Sn$_{6}$SiGeO$_{16}$ in No. 47 was studied in LDA, where its mean distance from Si to its 6 nearest neighbours equals 1.841 Å. Within WC, a free-standing 2D crystal of zirconium ditelluride in No. 164 (1 layer) is found to have a density of states within about 0.2 eV of the Fermi level of 0.338 states/eV per atom. Within PBEsol, a (100)-oriented TiAu$_{2}$ surface in No. 139 (3.4 Å film) is found to have a magnetic moment of 0.00 μB/atom. Within HSEsol, MgCd$_{3}$Zn$_{2}$O$_{6}$ in No. 156 is found to have a calculated widest gap near the Fermi level of 1.347 eV and a calculated gap between filled and empty levels of 1.347 eV. Within r2SCAN, Zr substituting for Hf in HfNbCN in R3m (25% Zr) is found to have a lattice constant a of 3.195 Å, a lattice constant c of 15.71 Å, a mean distance from the doped site to its 6 nearest neighbours of 2.287 Å and a change in volume per atom of 0.459 %. Within PBE, a neutral Hf-on-Be antisite (site 6 of 10) in Be24HfMn in C2/m (26-atom cell) is found to have a density of states within about 0.4 eV of the Fermi level of 0.209 states/eV per atom, a spin polarisation near the Fermi level of 1.75 %, a net spin moment of the cell of 1.546 μB and a largest spin moment on one atom of 1.685 μB. In the lab, bulk ZrO2 (tetragonal, P42/nmc) shows a band gap of 5.8 eV. a (100)-oriented tetragonal zirconium dioxide surface (5.4 Å film) was studied in PBE0@PBE, where its calculated band gap equals 5.26 eV. Within LDA (VWN), a free-standing 2D crystal of Ge$_{2}$Si in No. 139 (3 layers) (remark: doubtful) is found to have a density of states within about 0.2 eV of the Fermi level of 0.395 states/eV per atom.